crystal, symmetry, system, functional, remark, "near-Fermi-level density of states (DOS, window half-width ≈ 0.2 eV) [states/eV per atom]"
Cd4SeS3, Pm-3m, -, LDA, doubtful, 0.102
Ni₂GeSi, Pmn2₁, (010) plane strained biaxially by +2%, SCAN, -, 0.274